crystal, space group, case, method, remark, formation energy [eV]
SiGe, P4122, "neutral Ge-site vacancy (VGe), Si-rich limit, 64-atom supercell", DFT (r2SCAN), -, 3.50
La2Cd2PSbO2, P4mm, "neutral Cd-on-Sb antisite, 32-atom cell, from the pure elements", DFT (PBEsol), doubtful, 1.53
WTi3O8, Pmm2, "neutral F interstitial, 24-atom cell, from the pure elements", r2SCAN+rVV10, doubtful: it includes the strain energy of another functional's geometry, -3.86
Y2PdGa7, P4mm, "neutral Y vacancy (next to 16 Ga), 30-atom cell, from the pure elements", DFT (PBEsol), -, 2.77